r²SCAN gives Th2N2Te (P-3m1) a density ρ of 9.35 g/cm3 and an atomization energy per atom of 6.74 eV/atom. In the lab, Th2N2Te ((Na0.25Bi0.75)2O2Cl type, I4/mmm) shows a density of 9.44 g/cm³ (X-ray density). r2SCAN+rVV10 gives Ta3O7F (P2/m) a density ρ of 7.65 g/cm3, an energy relative to the most stable decomposition products of 41 meV/atom and an atomization energy per atom of 7.33 eV/atom. HSE06+D3 gives α-ZrNI (Pmmn) a net magnetic moment μ of 0.00 μB per atom. r2SCAN+rVV10 predicts that Bi2O2(CN2) (Cmce) (remark: without LO-TO splitting) has a highest-frequency Γ mode without LO–TO splitting of 1982 cm-1. HSE gives Mg3TeO6 (R-3) a mean atomic volume of 11.0 Å3/atom. r2SCAN+rVV10 predicts that PtRhSI5 (P-1) has a net magnetic moment μ of 0.00 μB per atom. phonons at Γ and the response to a field (r2SCAN+rVV10) gives BeICl (Cmmm) (temperature: 300, bands: hse06, carriers: holes, doping: 19) an ε_static as supplied to AMSET of 4.3 and an effective polar phonon energy of 66 meV. PBEsol, harmonic gives Ca3Cd2 (P4/mbm) a lowest zone-centre optic phonon wavenumber calculated with PBEsol (negative when imaginary) of 66 cm-1, an ω_max(Γ) (PBEsol, no NAC) of 166 cm-1, a minimum phonon wavenumber over wave vectors that double the unit cell (DFT-PBEsol, negative when imaginary) of 21 cm-1, a largest imaginary phonon frequency from PBEsol (shown as negative, 0 if none) of 0 cm-1, a maximum phonon frequency (PBEsol) of 169 cm-1 and a PBEsol mean phonon frequency ⟨ω⟩ of 105 cm-1. PBEsol, from the optical spectrum predicts that BaNiCuP2 (I-4m2) (wavelength: 633, thickness: 10) has a conduction-electron plasma energy of 4.38 eV. r²SCAN gives Sr2PdSiC6 (P-6m2) a spectral bandwidth of optical hyperbolicity of 0.62 eV, a chroma C* of 22, a lightness L* of 80, an a* of -1, a CIE b* of 22 and a minimum plasma frequency over polarization directions of 0.88 eV. r²SCAN predicts that NbOI2 (C2) has a density ρ of 5.26 g/cm3, an energy relative to the most stable decomposition products of -42 meV/atom and an atomization energy per atom of 4.41 eV/atom. HSE predicts that BaO (P4/nmm) has a theoretical E_g of 4.54 eV. As measured, BaO (phase not stated) has a band gap of 3.98 eV (2 K, direct, at X). r2SCAN+rVV10 gives NaScAs2O7 (C2) an E_form of -2.16 eV/atom. r2SCAN+rVV10 predicts that Cs2CdI2Cl2 (I4/mmm) has a net magnetic moment μ of 0.00 μB per atom. r2SCAN+rVV10 gives hexagonal Sb2Te an E_form of -0.07 eV/atom. r²SCAN predicts that Ti2WB4 (Imm2) has a theoretical E_g of 0.00 eV. PBEsol, from the optical spectrum gives LaZn2Al2 (I4/mmm) (wavelength: 633, thickness: 10) a conduction-electron plasma energy of 4.58 eV. r²SCAN gives monoclinic Nb6C5 (C2/m) an E_form of -0.70 eV/atom. r²SCAN predicts that RbBa3Ge4 (Pmm2) has a net magnetic moment μ of 0.00 μB per atom. r²SCAN gives CuS (Cm) a density ρ of 4.73 g/cm3, an atomization energy per atom of 3.70 eV/atom and a DOS at E_F of 0.284 per eV per atom. Experimentally, CuS (P63/mmc) has a cohesive energy of 668 kJ/mol, or 3.46 eV per atom (heats of formation). Experimentally, CuS (covellite, P63/mmc) has a density of 4.6 g/cm³. r2SCAN+rVV10 gives NaSbF6 (R-3) (remark: without LO-TO splitting) a highest-frequency Γ mode without LO–TO splitting of 652 cm-1. r²SCAN gives KZn(SO4)Cl (P21) a density ρ of 2.77 g/cm3, an energy relative to the most stable decomposition products of -13 meV/atom and an atomization energy per atom of 4.01 eV/atom. r²SCAN predicts that hexagonal ZnTe (P6_3mc) has a conduction-band effective mass of 0.12 m_0. Measurements on ZnTe (cubic (Td), F-43m) find an electron mass of 0.12 m_e (single crystal). r2SCAN+rVV10 predicts that LaAcI2Br4 (Pm) has a net magnetic moment μ of 0.00 μB per atom.